At the DD-PBE0 on HSE06 geometries level, Hf on Y's site next to interstitial H in cubic Y2O3 (space group Ia-3) (charge -1, spin 1/2, on the Y site with 6 O at a mean 2.28 Å, about C1 symmetry, nucleus: Y with 6 O at 2.27 to 2.36 Å, 3.81 Å from the atom with the most spin) (remark: hardly checked against measurements for such a metal; the orbital term is left out, and may be large; the isotropic part lacks core polarization) shows an isotropic ⁸⁹Y hyperfine coupling a of -30.7 MHz and an axial ⁸⁹Y hyperfine coupling b (A∥ = a + 2b) of -1.53 MHz.